Simulation summary

According to r2SCAN ΔSCF on r2SCAN+rVV10 geometries, a surface O atom (bonded to H and 2 Al, and to Ga of the adsorbate; donating 2 H bonds to O; level with the adsorbate-free surface's top heavy atom) beside intact adsorbed GaMe on hydroxylated α-Al2O3(0001), with 15.3 bridging OH per nm² (coverage 0.73 per nm²) (remark: its lab check passed, but had no case like this) has a core-level O 1s binding energy (from the vacuum level of the adsorbate-free surface, calibrated to one measured line) of 535.76 eV, a core-level O 1s binding-energy shift (relative to the substrate's own line) of 1.52 eV, an initial-state part of the O 1s shift (relative to the substrate's own line) of 1.22 eV and a final-state (screening) part of the O 1s shift (relative to the substrate's own line) of 0.30 eV.
At the DFT (r2SCAN) level, t-Hf0.5Zr0.5O2:Ca (P42/nmc) with 3.12% Ca on the cation sublattice and 1.56% charge-compensating V_O on the O sublattice (film constrained in plane to the (111) net of the polar phase, biaxially strained by -1%, own lowest-energy orientation, alloy modeled by one Zr16Hf15CaO63 SQS) (remark: the same calculation in r2SCAN+rVV10 missed its lab check; the tetragonal cell is distorted, and is tetragonal only on average) shows a mean static permittivity (at fixed strain) of 32.4, a static permittivity normal to the film (at fixed strain, with its fourfold axis at about 55° to the film's normal) of 30.0, a lowest principal static permittivity (at fixed strain) of 21.8, a middle principal static permittivity (at fixed strain) of 33.1 and a highest principal static permittivity (at fixed strain) of 42.2.
According to ωB97M-V/C-PCM//B3LYP-D4, the breaking of the Si-O bond in a cluster model of SiO2, Si(OSiH3)2(OH)-OSiH3, on reaction with HF in the aqueous phase (1 M etchant, 3 more waters treated explicitly, associative channel) (remark: this method missed its lab check; in ωB97M-V/SMD it lies below a neighboring minimum, so is no barrier from that side) has a Gibbs energy of the second transition state relative to the separated reactants (H transfer, 25 °C) of 51.7 kJ/mol and a Gibbs energy of the third transition state relative to the separated reactants (Si-O breaks, 25 °C) of 42.6 kJ/mol.
According to r2SCAN+rVV10//rev-vdW-DF2, Mo(NH)(OH)Cl(ads) on β-Mo2N(001) (Mo/N-term.) (remark: the same calculation in rev-vdW-DF2 missed its lab check) has a formation energy (against Mo(s), HCl(g), NH3(g), H2O(g) and H2(g)) of -3.23 eV.
According to r2SCAN ΔSCF on r2SCAN+rVV10 geometries, a surface Co atom (bonded to 7 Si, and to B of the adsorbate; 0.5 Å below the adsorbate-free surface's top heavy atom) beside reacted BCl3 (split into BCl2 (on Co and Si) and Cl (on Co and Si)) on bare CoSi2(111), ending in a Si-Co-Si trilayer (coverage 0.91 per nm²) (remark: its lab check passed, but had no case like this; other products may be lower) has a core-level Co 2p3/2 binding-energy shift (relative to the substrate's own line) of 0.31 eV, an initial-state part of the Co 2p3/2 shift (relative to the substrate's own line) of 0.36 eV and a final-state (screening) part of the Co 2p3/2 shift (relative to the substrate's own line) of -0.05 eV.
According to scalar-relativistic r2SCAN, the Zn + Pt system (two neutral atoms in free space) (lowest-lying state found, unrestricted orbitals) has an expectation value of S² (1.4 Å apart) of 0.00, an expectation value of S² (1.5 Å apart) of 0.00, an expectation value of S² (1.6 Å apart) of 0.00, an expectation value of S² (1.8 Å apart) of 0.00, an expectation value of S² (2 Å apart) of 0.00 and an expectation value of S² (2.2 Å apart) of 0.40.
According to r2SCAN + spin-orbit coupling + Boltzmann transport with a constant mean free path, B33 HfPt (Cmcm) (r2SCAN structure, axes a < c < b) (remark: not checked against measurements; the lattice has imaginary phonons at 295 K in one or more functionals) has a transverse orbital magnetoresistance Δρ/ρ (averaged over three axes, with field times mean free path at 100 T nm) of 1.2 %, a transverse orbital magnetoresistance Δρ/ρ (averaged over three axes, with field times mean free path at 1000 T nm) of 38 %, a longitudinal orbital magnetoresistance Δρ/ρ (averaged over three axes, with field times mean free path at 100 T nm) of 0.50 % and a longitudinal orbital magnetoresistance Δρ/ρ (averaged over three axes, with field times mean free path at 1000 T nm) of 14 %.
At the r2SCAN+rVV10 level, antipolar orthorhombic ZrO2 (space group Pbca) with substitutional niobium at 12.5% of cation sites and charge-compensating vacancies at 3.12% of cation sites (fully relaxed, single Zr27Nb4O64 SQS) (remark: not checked against measurements) shows an energy relative to the polar Pca21 phase of -16.0 meV per formula unit.
According to RPBE//rev-vdW-DF2, the tungsten (110) surface with adsorbed CO (supercell area of 1.14 nm²) has a mean adsorption energy per adsorbate (negative if bound) (0.9 per nm²) of -1.52 eV, a mean adsorption energy per adsorbate (negative if bound) (3.5 per nm²) of -1.52 eV, a mean adsorption energy per adsorbate (negative if bound) (5.3 per nm²) of -1.52 eV, a mean adsorption energy per adsorbate (negative if bound) (7.0 per nm²) of -1.50 eV, a mean adsorption energy per adsorbate (negative if bound) (8.8 per nm²) of -1.48 eV and a mean adsorption energy per adsorbate (negative if bound) (10.5 per nm²) of -1.45 eV.
According to PBEsol on HSE06 geometries, a nearest-neighbor V_O–N_O pair in Si2N2O (Cmc2_1) (charge 0, spin 1/2, about Cs symmetry, nucleus: Si with 1 O at 1.63 Å and 3 N at 1.72 Å, 4.16 Å from the atom with the most spin, mean of 2 alike) has a net spin on the atom (in its Voronoi cell) of 0.005 electrons.
At the ωB97M-V//ωB97X-D3(BJ) level, the gas-phase dissociation ZrCpMe2⁻ → ZrMe2 + Cp⁻ (remark: not checked against measurements; a ground state's spin is unsure) shows a dissociation energy at 0 K of 3.14 eV.
At the rev-vdW-DF2 level, solid BeCl2 (chain structure, space group Ibam, 2 formula units per primitive cell) (remark: this method missed its lab check on differences between like compounds; melting and decomposition are ignored; this functional's sublimation energies depend on the pseudopotentials) shows a log10 of the vapor pressure in Pa (25 °C) of -8.2, a log10 of the vapor pressure in Pa (250 °C) of 1.3, a log10 of the vapor pressure in Pa (300 °C) of 2.4, a log10 of the vapor pressure in Pa (350 °C) of 3.3 and a sublimation temperature at a vapor pressure of 1 Torr of 561 K.
At the DFT (r2SCAN) level, cubic perovskite BaNbO3 (crystal structure from r2SCAN) shows a ballistic conductance per area (across the (001) plane) of 0.437 ×10¹⁵ S/m², a ballistic conductance per area (across the (110) plane) of 0.500 ×10¹⁵ S/m² and a ballistic conductance per area (across the (111) plane) of 0.513 ×10¹⁵ S/m².
At the rev-vdW-DF2 level, bond scission in CH2NH2* yielding CH2NH* + H* on Si-terminated TiSi(210) (axes chosen so that b < c < a) (remark: this method missed its lab check) shows an activation barrier from the adsorbed reactant of 1.10 eV.
According to B3LYP-D4/C-PCM, Si–N bond cleavage by aqueous OH⁻ in the silicon nitride cluster model Si(NH2)F2-N(SiH3)2 (1 M etchant, 3 more waters treated explicitly, associative channel) (remark: this method missed its lab check; ωB97M-V's Si-N barriers are far below those from measured etch rates) has a Gibbs energy rise at 25 °C (between the two points that set ωB97M-V's barrier) of 57.5 kJ/mol.
According to RPA@PBEsol//r2SCAN+rVV10, a freestanding MoS2 monolayer with adsorbed SiH4 (molecular adsorption, coverage 0.72 nm⁻²) (remark: not checked against measurements) has an adsorption energy (negative if bound) of -0.15 eV.